hexagonal PtAl₆Ge₂ (No. 189); DFT-LDA; heat of formation -0.3 eV atom⁻¹
tetragonal TaTi₃Ge₂ (No. 107); GGA-PBEsol; calculated bandgap 0.0 eV
orthorhombic K₂Li₂HfTe₄ (No. 21); optB88-vdW; calculated bandgap 1.6 eV
rhombohedral Mo₄SnPb₃O₁₆ (No. 146); DD-RSH-CAM; calculated bandgap 5.5 eV
orthorhombic Ca₂MgAsSb (No. 36), at 6 gigapascals; HSE; calculated min. direct gap 1.512 eV
orthorhombic HfNbV₂C₄ (No. 65); GGA-PBEsol; bulk modulus K 292 GPa
rhombohedral Ca₃Al₂Se₆ (No. 146); GGA-PBEsol; GH 10.85 GPa; polycrystalline Young's modulus (Hill) 28.20 GPa; second-order elastic constant C11 34.56 GPa; second-order elastic constant C12 17.35 GPa; second-order elastic constant C13 14.13 GPa
monoclinic KAlTe₂ (No. 5); r²SCAN; CBM effective mass 0.76 m₀
alpha-calcium fluoride, CaF2-type starting structure; r²SCAN; bulk modulus K 91 GPa [experiment: bulk modulus = 82.74 GPa]
trigonal RbCsPtC₂ (No. 156); TM; heat of formation 0.0 eV atom⁻¹
cubic CaPdAg₄ (No. 216), +0.5% biaxial strain parallel to (111); SCAN+rVV10; volume per atom 19 Å^3/atom
rhombohedral Sr₂CuSi (No. 160), lattice fixed to that of Sr₂CuGa; DFT-LDA (remark: doubtful); Fermi velocity averaged over the Fermi surface 2.407 10⁵ m/s
tetragonal Cr₆AlSi (No. 123); GGA-PBEsol (remark: doubtful); lowest zone-center optical phonon frequency (negative if imaginary) 175.9 cm-1
orthorhombic CdHg₃SeTe₃ (No. 38); HSE; heat of formation -0.4 eV atom⁻¹
rhombohedral Cs₃TlF₄ (No. 160), -1% biaxial strain parallel to (0001); HSE; calculated min. direct gap 5.782 eV; elastic strain energy 0.531 meV/atom; ⟨σ∥⟩ (tension positive) -0.310 GPa
rhombohedral InSbO₃ (No. 160), at 6 gigapascals; GGA-PBEsol; static dielectric constant ε0 11